First-principles data

The (110) surface plane of InGaAlP$_3$ (space group No. 36) (slab thickness = 3.9 Å) was studied in PBEsol+D3(BJ), where its ionization potential (IP) equals 5.64 eV.

Within GAM, the (100) surface of Rb2NiH4 (space group I4/mmm) (11.7 Å film) is found to have an ionization potential (IP) of 3.19 eV.

The (11$\bar{2}$0) surface plane of NaMgCuF$_6$ (space group No. 149) (slab thickness = 5.1 Å) was studied in HSE (remark: doubtful: the run may have ended in a false, metastable or unconverged electronic or spin state), where its ionization potential (IP) equals 9.56 eV.

The (0001) surface of Mg3BN3 (space group P63/m) (6.7 Å film) was studied in PBEsol+D3(BJ), where its ionization potential (IP) equals 4.87 eV.

Within HSE12, the (110) surface plane of ordered Cd$_{0.5}$Zn$_{0.5}$Te (space group No. 26) (slab thickness = 11.5 Å) is found to have an ionization potential (IP) of 5.91 eV.

Within optB88-vdW, the (10$\bar{1}$1) surface plane of SrMn$_2$F$_6$ (space group No. 162) (slab thickness = 3.5 Å) is found to have an ionization potential (IP) of 4.54 eV.

Within mTASK, the (001) surface of Cs2PdH2 (space group Pnnm) (13.6 Å film) is found to have an ionization potential (IP) of 2.33 eV.

The (100) surface plane of RbMgMnCl$_6$ (space group No. 5) (slab thickness = 6.5 Å) was studied in HSEsol, where its ionization potential (IP) equals 8.21 eV.

The (010) surface plane of CaH$_2$F$_4$ (space group No. 70) (slab thickness = 5.0 Å) was studied in HSE, where its ionization potential (IP) equals 10.59 eV.

The (010) surface plane of Fr$_2$Zn$_2$Te$_3$ (space group No. 12) (slab thickness = 6.7 Å) was studied in HSE12s (remark: doubtful: the cell's symmetry or starting geometry may have kept it from a lower structure), where its ionization potential (IP) equals 4.45 eV.

The (100) surface plane of Pb$_4$GeSe$_5$ (space group No. 79) (slab thickness = 9.5 Å) was studied in HSEsol, where its ionization potential (IP) equals 4.96 eV.

Within HISS, the (100) surface plane of BaCuPS$_4$ (space group No. 82) (slab thickness = 10.1 Å) is found to have an ionization potential (IP) of 6.19 eV.

Within GGA-PBEsol, the (100) surface plane of MgAg$_2$GeSe$_4$ (space group No. 82) (slab thickness = 8.9 Å) is found to have an ionization potential (IP) of 5.78 eV.

Within LAK, the (0001) surface plane of rhombohedral indium sesquioxide (slab thickness = 7.3 Å) is found to have an ionization potential (IP) of 6.62 eV. In experiments on In2O3 (Ia-3), the ionisation energy is 8.15 eV.

The (010) surface plane of MgHg$_2$Te$_3$ (space group No. 9) (slab thickness = 6.9 Å) was studied in HISS, where its ionization potential (IP) equals 5.71 eV.

Within GGA-PBEsol, the (110) surface of Rb2KRhF6 (space group Fm-3m) (12.6 Å film) is found to have an ionization potential (IP) of 4.32 eV.